Calculated properties

Within r2SCAN ΔSCF on r2SCAN+rVV10 geometries, a surface Ta atom (bonded to 6 O; 3.8 Å below the adsorbate-free surface's top heavy atom) beside the adsorbed product of the step O-H* + O-Ta(NtBu)(NEt2)2* → (O)2Ta(NtBu)(NEt2)* + HNEt2 (earlier: Ta(NtBu)(NEt2)3 binds at O-H and loses NEt2 as HNEt2) on OH-terminated amorphous Ta₂O₅ (4.7 OH nm⁻²) (coverage 0.79 per nm²) (remark: its lab check passed, but had no case like this; one small patch, and a learned potential made the glass; the surface is metastable, as it has a lower form; the product may have lower forms; less sure for a transition metal in a compound) is found to have a Ta 4f7/2 binding energy shift relative to the substrate peak of -0.06 eV, a Ta 4f7/2 CLS in the initial-state approximation, relative to the substrate peak of -0.10 eV and a final-state relaxation term in BE(Ta 4f7/2) − BE(substrate Ta 4f7/2) of 0.04 eV. Within PBEsol on r2SCAN+rVV10 geometries, a ferroelectric o-phase (Pca21) Hf₀.₅Zr₀.₅O₂ (001) layer between two grounded Mo (110) contacts (8 cation planes thick, ordered alloy, bcc Mo strained to fit the film, abrupt single-domain model, polarization counted from cubic fluorite, with Ti in place of the metal of the electrode's first plane at its top interface, polarized away from the top interface) (remark: not checked against measurements) is found to have a shift of the electron Schottky barrier at the upper interface relative to the unmodified interface of -0.44 eV. a stepped Ta(110) surface with a single Sn adatom at a close-packed step was studied in PBEsol (remark: the same calculation in r2SCAN+rVV10 missed its lab check on barriers), where its upper-terrace diffusion barrier (hopping) equals 0.251 eV, its activation energy for adatom hopping along the foot of the step equals 0.389 eV, its step-descent barrier by hopping, from the upper step edge equals 0.897 eV, its excess energy of the hop-down transition state over the terrace-hop transition state equals 0.588 eV, its energy barrier for an adatom at the upper step edge to descend by exchange with a step-edge atom equals 0.694 eV and its additional step-edge barrier for exchange descent, taken as descent saddle energy minus terrace saddle energy equals 0.385 eV. beryllium in place of an tantalum atom in amorphous Ta₄N (mean over sites) was studied in RPBE on r2SCAN geometries (remark: not checked against measurements; a learned potential made the glass), where its E_sub with μ_Be and μ_Ta set to the bulk elements equals 0.64 eV. The reaction In (adatom) + Si (top layer) → In (top layer) + Si (adatom) (an adatom's exchange into the top layer) on clean Si(001)-2×1, strained by +3.0% in its plane (2.51 nm² cell) was studied in rev-vdW-DF2//r2SCAN+rVV10 (remark: not checked against measurements; a bare dimer is flat rather than buckled in some state; a structure isn't fully relaxed; its electronic state is in doubt; on this stretched face a flat dimer may be lower), where its activation barrier equals 1.76 eV and its Ea,rev equals 0.84 eV. Within r2SCAN with half a core hole, an O atom (of a hydroxyl; neighbours Zn at 2.05 Å (which has 4 O), In at 2.12 Å (5 O); H at 0.967 Å; 0.97 Å from the defect) at interstitial H (charge +1; as a hydroxyl; nearest metals In at 2.5 Å, Zn at 2.6 Å, Zn at 2.8 Å, Ga at 2.9 Å and Zn at 3.2 Å) in InGaZnO₄ (amorphous, low density, 5.53 g/cm³) (1 eV broadening, energy scale calibrated to ZnO's measured peak) (remark: such values missed their lab check; a learned potential made the glass) is found to have an O K-edge XANES onset energy at σ = 0.25 Mb of 532.91 eV, an O K-edge XAS intensity-weighted average energy (IWAE, 528–548 eV) of 539.79 eV, a location of the 1st of 3 maxima in the O K-edge absorption cross-section of 536.0 eV, an absorption peak position E_peak at the O K edge (peak 2 of 3) of 542.4 eV and an O K-edge XANES peak position (peak 3 of 3) of 546.6 eV. The Be_Ga–Sn_Ga complex in monoclinic gallium(III) oxide (charge +1, spin 1/2, on the Ga site with 4 O at a mean 1.84 Å and the Ga site with 6 O at a mean 2.00 Å, about Cs symmetry, nucleus: Ga with 6 O at 1.92 to 2.10 Å, 2.1 Å from the atom with the most spin, mean of 2 alike) was studied in HSE06 (remark: the isotropic part lacks core polarization), where its Fermi contact term for ⁶⁹Ga equals -48.1 MHz and its b(⁶⁹Ga) (axial hf term, A∥ = a + 2b) equals -0.84 MHz. the aqueous Si(OH)₂F-GeH₃ + HF₂⁻ reaction (Si–Ge cleavage, SiGe cluster model) (3 further explicit waters, etchant at 1 mol/L, associative path) was studied in ωB97M-V/C-PCM//B3LYP-D4 (remark: this method missed its lab check; the change with temperature is unreliable; ωB97M-V's barriers for Ge and SiGe are far above those from measured etch rates), where its log10 of the Eyring rate constant per bond (s⁻¹) at 80 °C and 1 M etchant equals 5.9. Within HISS, Mn on Si's site in Si2N2O (Cmc21) (net spin 4 μB at charge -1 and 5 μB at charge -2) (remark: this method missed its lab check) is found to have a (-1/-2) defect level above the top of the valence band of 4.11 eV and a (-1/-2) defect level below the bottom of the conduction band of 3.32 eV. zb-ZnS:Mg with Mg on 50% of cation sites (stress-free, one quasi-random Zn24Mg24S48 cell) was studied in LDA (remark: the same calculation in HSE06 missed its lab check), where its theoretical band-gap energy (counting any defect levels) equals 2.64 eV. Within HSE06, Al on Ge's site in alpha-quartz GeO2 (P3121) (charge +1, spin 1, about C2 symmetry, nucleus: Ge with 4 O at 1.73 to 1.76 Å, 4.02 Å from the atom with the most spin, mean of 2 alike) is found to have a ⁷³Ge quadrupolar coupling constant of -16.6 MHz, an EFG asymmetry parameter η of 0.55 and an atomic spin population (Voronoi partitioning) of 0.000 electrons. A C atom (in C4H10Al; bonded to 2 H, C and Al, and to Hf of the surface) of reacted AlEt3 (split into C4H10Al (on Hf and O) and C2H5 (on Hf)) on bare monoclinic HfO2(001) (coverage 0.95 per nm²) was studied in r2SCAN ΔSCF on r2SCAN+rVV10 geometries (remark: not checked against measurements; the surface is metastable, as it has a lower form; other products may be lower), where its C 1s BE shift from C bound to 2 H, C and Al in gas-phase TEAl equals -0.51 eV, its C 1s ΔBE (initial state) relative to C bonded to Al, C and 2 H in gaseous AlEt3 equals 0.79 eV and its ΔBE_FS of C 1s relative to C bonded to 2 H, C and Al in gaseous TEAl equals -1.30 eV. Within PBEsol on rescaled r2SCAN geometries, a free-standing 0.63 nm diameter [0001] nanowire of Pd2Al3 (P-3m1) (10 atoms per repeat, as Al6Pd4, 300 K, current along the wire) (remark: not checked against measurements; gapped, so only thermal carriers conduct and the value is very unsure) is found to have a G_ball of 0.0273 G₀, a conductance per unit cross-section in the ballistic limit of 0.0069 ×10¹⁵ S/m², a ballistic conductance per unit area normalised by its bulk value of 0.0150 and a CRTA conductivity divided by the bulk value at identical τ of 0.0061. Within r2SCAN+rVV10, an F atom (bonded to Al of the surface; accepting an H bond from O) of reacted HF (split into F (on Al) and H (on O)) on clean (11̄02)-oriented α-Al₂O₃ surface (coverage 0.82 per nm²) (remark: other products may be lower) is found to have a F–Al(surf) bond length of 1.72 angstrom, a H-bond distance as acceptor, measured to the H on the donor O of 1.75 angstrom and a Δz above the uppermost heavy atom of the adsorbate-free surface of 1.4 angstrom. Within r2SCAN+rVV10, the etch step (*N)2(*NH)SiF + HF(g) + H2O(g) → (*N)2SiF2···*NH2 + H2O(g) (HF adding across the Si-N back bond (to *NH), with H2O as the proton's relay; biaxially strained by -2%) on (0001) face of beta-Si₃N₄ carrying 6.0 NH₂ and 6.0 NH groups per square nanometer (1.44 nm² cell) (remark: other bonds change too) is found to have a vacuum-aligned highest occupied level of the product slab, free of gaseous products of -4.43 eV, a bottom of the slab's unoccupied states relative to vacuum at the end of the step, with any evolved gas removed of -0.69 eV and an outward surface dipole change per cell from before to after the step, with any gas-phase product removed of -0.07 e Å. Within ωB97M-V/SMD//B3LYP-D4, the aqueous reaction with reactants HOCl and Ge(OH)₃(SiH₃) and products HCl and Ge(OH)₃(OSiH₃) (undissociated molecules at 1 mol/L in pure water, no explicit solvent) (remark: checked against only a few measurements) is found to have a change in Gibbs energy on reaction at 25 °C of -360.0 kJ/mol and a reaction electronic energy of -363.1 kJ/mol. Within optB86b-vdW on r2SCAN geometries, vacancy-mediated migration of cadmium in tetragonal copper dialuminide (CuAl₂) (No. 140) (on Al's site, paired with a vacancy of Al, rich limits set by the pure elements or spontaneous vacancies, ignoring other compounds) (remark: the same calculation in r2SCAN missed its lab check; an upper bound; diffusion in real samples may be far faster) is found to have an activation energy of diffusion with equilibrium vacancies, Cu-rich of 1.57 eV and an activation energy of diffusion with equilibrium vacancies, Al-rich of 1.81 eV. a gallium dangling bond back-bonded to three nitrogen atoms near the interface of SiO₂ on polar Al₀.₂₅Ga₀.₇₅N faces (0.6 Å into the Al0.25Ga0.75N from interface 1, the metal face, (0001), of Al0.25Ga0.75N against SiO2, total charge 0, reaction: among the atoms of Ga• + H2O, a step that breaks Ga-O and O-H and forms Al-O, Ga-H, Ga-O and Ga-O) was studied in HSE06 (remark: one path at one site in one model; an end point may not be fully relaxed; may include a change elsewhere in the stack; the end is hardly a minimum; the reactants have a lower arrangement; the products have a lower arrangement; not checked against measurements), where its ΔE_rxn equals 1.80 eV. Within PBEsol on r2SCAN geometries, Ta_Rh in orthorhombic rhodium silicide (RhSi) (No. 62) (rich limits set by the pure elements or spontaneous vacancies, ignoring other compounds) (remark: not checked against measurements; may not be converged with the cell's size) is found to have a Ta impurity formation energy in the Rh-rich limit, referenced to bulk Ta of 2.07 eV and a Ta impurity formation energy in the Si-rich limit, referenced to bulk Ta of 0.30 eV. AlH(CH3) adsorbed on Al/Sc-terminated Al3Sc(111) precovered with 5.2 I per nm² (1.16 nm² cell) was studied in optB88-vdW//rev-vdW-DF2 (remark: the same calculation in rev-vdW-DF2 missed its lab check on clean surfaces; an adsorbed state may be short-lived), where its ΔE_ads relative to the clean surface (positive = weaker adsorption) equals 0.30 eV. Within LAK on r2SCAN geometries, an In atom (bonded to 6 O; to 5 O without the defect; 2.50 Å from the defect) at interstitial H (charge -1; as a hydroxyl; nearest metals Zn at 2.3 Å, In at 2.5 Å, In at 2.7 Å, In at 2.8 Å and In at 2.9 Å) in amorphous InZnO_x (In/Zn = 2/1) (remark: such values missed their lab check, which had only other elements; a learned potential made the glass; it may ionize in a larger cell; metals trap two of the electrons, and in HSE06 such forms are almost never as stable as charge +1; the sign means little, as η is near 1) is found to have a ¹¹⁵In NQCC (C_Q) of 171 MHz. Within PBEsol ΔSCF on r2SCAN+rVV10 geometries, a surface Ir atom (bonded to 9 Ir, and to Ti of the adsorbate; 0.1 Å above the adsorbate-free surface's top heavy atom) beside the adsorbed product of the step Ti(NMe2)4 → Ti(NMe2)3* + NMe2* on bare Ir(111) slab (coverage 0.98 per nm²) (remark: its lab check passed, but had no case like this; the product may have lower forms) is found to have a BE(Ir 4f7/2) relative to the Fermi edge with single-line experimental calibration of 60.42 eV and an Ir 4f7/2 binding energy shift relative to the substrate peak of -0.39 eV. Within LAK on r2SCAN geometries, an O atom (bonded to 3 In and 1 Ga; 2.51 Å from the defect) at an O vacancy with one H 2.3 Å away (charge -1; as H on metal; the missing O was bonded to 1 In, 2 Ga and 1 Zn; the metals nearest to the vacant site are Ga at 1.6 Å, In at 1.7 Å, Ga at 2.5 Å, Zn at 2.6 Å and In at 3.7 Å) in amorphous In-Ga-Zn oxide (In:Ga:Zn = 1:2:1) (remark: such values missed their lab check; a learned potential made the glass; metals trap two of the electrons, and in HSE06 such forms are almost never as stable as charge +1) is found to have a ¹⁷O quadrupolar coupling constant C_Q of 3.05 MHz. N₂ on the (111) face of fluorinated bixbyite In₂O₃ with 3.4 bridging F/nm² (coverage 0.56 per nm², intact) was studied in rev-vdW-DF2//r2SCAN+rVV10 (remark: not checked against measurements), where its electronic adsorption energy ΔE_ads, exothermic negative equals -0.19 eV.